DFT results

r2SCAN with semicore states predicts that an O atom (bonded to 2 Ga at 1.84 Å) in amorphous In-Ga-Zn-O (In:Ga:Zn = 2:3:1) (defect-free, quenched sample 7) (remark: such values missed their lab check; a learned potential made the glass) has a NQCC C_Q for ¹⁷O of 4.99 MHz.
LAK on r2SCAN geometries gives an O atom (bonded to 2 In and 2 Zn at 1.97 to 2.20 Å) in indium zinc oxide (amorphous, 1 In per 2 Zn) (defect-free, quenched sample 3) (remark: such values missed their lab check; a learned potential made the glass) a NQCC C_Q for ¹⁷O of 1.65 MHz.
r2SCAN gives an O atom (bonded to 4 Zn; to 1 In and 3 Zn without the defect; 3.93 Å from the defect) at an O vacancy with one H 3.5 Å away (charge -1; as H on metal; the missing O was bonded to 1 In and 3 Zn; the metals nearest to the vacant site are In at 1.6 Å, Zn at 1.9 Å, Zn at 2.6 Å, Zn at 2.6 Å and Zn at 3.0 Å) in indium zinc oxide (amorphous, 1 In per 5 Zn) (remark: such values missed their lab check; a learned potential made the glass; metals trap two of the electrons, and in HSE06 such forms are almost never as stable as charge +1; includes a lasting rearrangement of the glass) a NQCC C_Q for ¹⁷O of -2.14 MHz and an electric-field-gradient (EFG) asymmetry η of 0.64.
r2SCAN with semicore states predicts that an O atom (bonded to 4 Zn at 1.94 to 2.08 Å) in gallium zinc oxide (amorphous, 1 Ga per 2 Zn) (defect-free, quenched sample 3) (remark: such values missed their lab check; a learned potential made the glass) has a NQCC C_Q for ¹⁷O of 2.47 MHz.
LAK on r2SCAN geometries predicts that an O atom (bonded to 2 In and 1 Ga; 3.56 Å from the defect) at an O vacancy holding one H (charge -1; as H on metal; the missing O was bonded to 1 In and 3 Zn; nearest metals Zn at 1.7 Å, Zn at 1.9 Å, In at 2.0 Å, Zn at 2.1 Å and Zn at 3.3 Å) in amorphous In-Ga-Zn-O (In:Ga:Zn = 3:1:2) (remark: such values missed their lab check; a learned potential made the glass; it may ionize in a larger cell; metals trap two of the electrons, and in HSE06 such forms are almost never as stable as charge +1) has a NQCC C_Q for ¹⁷O of 4.60 MHz.
r2SCAN with semicore states predicts that an O atom (bonded to 3 In and 1 Zn at 2.12 to 2.30 Å) in indium zinc oxide (amorphous, 2 In per 1 Zn) (defect-free, quenched sample 6) (remark: such values missed their lab check; a learned potential made the glass) has a NQCC C_Q for ¹⁷O of 2.12 MHz.
LAK on r2SCAN geometries predicts that an O atom (bonded to 3 Ga; 2.52 Å from the defect) at an O vacancy (charge +2; the missing O was bonded to 2 In and 2 Ga; nearest metals Ga at 1.7 Å, Ga at 2.2 Å, In at 2.5 Å, In at 2.9 Å and Ga at 3.1 Å) in indium gallium oxide (amorphous, 1 In per 5 Ga) (remark: such values missed their lab check; a learned potential made the glass; includes a lasting rearrangement of the glass) has a NQCC C_Q for ¹⁷O of 3.54 MHz.
r2SCAN with semicore states gives an O atom (bonded to 1 In and 2 Ga at 1.84 to 2.39 Å) in amorphous In-Ga-Zn-O (In:Ga:Zn = 1:4:1) (defect-free, quenched sample 3) (remark: such values missed their lab check; a learned potential made the glass) a NQCC C_Q for ¹⁷O of -5.23 MHz.